When the Al/Rh-terminated RhAl(110) surface with adsorbed Rh(CH3CH(CH2)CH3) is calculated with rev-vdW-DF2, the net Bader charge on the adsorbate is -0.75 e, the work function change on adsorption (one adsorbate per 1.01 nm²) is -0.76 eV and the highest harmonic wavenumber of the adsorbate is 3067 cm-1. We ran r2SCAN+rVV10 on Sn(NMe2)4 adsorbed on Si0.5Ge0.5(100), with OH on each dimer's Si and H on its Ge, on alternate sides of the row (coverage 0.82 per nm², intact) (remark: one random arrangement of the alloy; at best metastable, as a reacted form is lower in r2SCAN+rVV10) and found that its net Bader charge on the adsorbate is 0.11 e and its vacuum level shift on adsorption is -0.57 eV.